Calculated properties

[r²SCAN] Sn-doped Ir Σ5 (210)[001] symmetric tilt grain boundary (fcc), energetically preferred site, 0.83 nm² of boundary area per solute atom: shortest Sn-Ir distance from the solute = 2.83 Å, Bader charge of the Sn solute = 1.05 e, Voronoi volume of the Sn solute = 17.8 Å³